DFT results

LAK predicts that RbNa2Bi (space group Pmmn, no. 59) has a calculated Eg,dir − Eg (LAK) of 0.00 eV.